Calculated properties

Calculations on CsBe4As3 [P4/mmm] with r²SCAN+rVV10 yield a cell volume per atom of 18.6 Å^3/atom.
With DFT-HSE06, we obtain for BaTiSiO5 [P2_1/c] a cell volume per atom of 14.7 Å^3/atom.
With r²SCAN+rVV10, we obtain for HgHfSe2 [P-3m1] a cell volume per atom of 27.6 Å^3/atom.
With DFT-r2SCAN, we obtain for K2Hf(AsO4)2 [P-3] a cell volume per atom of 17.1 Å^3/atom.